HfTaSi2C4 (P3m1), (11-20) surface, 6.5 Å film / rMS-RPBEl / EA 2.99 eV
Ti5Te4 (I4/m), Br substituting for Te, 1 in 12 / DFT-PBEsol / ΔE_sub 0.32 eV
Sc5Co4Ga (101) (P4/mmm, No. 123), 9.2 Å thin film / rev-vdW-DF2 (remark: doubtful: it includes the strain energy of another functional's geometry) / γ_surf 2.13 J m⁻²
Li2EuGeS4 (100) (I-42m, No. 121), 6.5 Å thin film / HISS / calculated Eg 2.99 eV [lab value: bulk Li2EuGeS4 (tetragonal, I-42m): band gap 2.54 eV]
Ti2Ag (I4/mmm), Sb substituting for Ag, 1 in 9 / DFT-HSE06 / ΔE_sub -0.82 eV
ThTl2F6 (P-62m, No. 189) / DFT-r2SCAN / calculated largest gap near EF 4.164 eV / calculated HOMO-LUMO energy gap ΔEHL 4.164 eV
Nb5Cr (Cmmm), neutral H interstitial, 24-atom cell / DFT-PBEsol / average DOS within approximately ±0.4 eV of the Fermi level 1.130 states/eV per atom
iron diboride (10-10) (P63/mmc, No. 194), 9.6 Å thin film / DFT-PBEsol / work function Φ 4.67 eV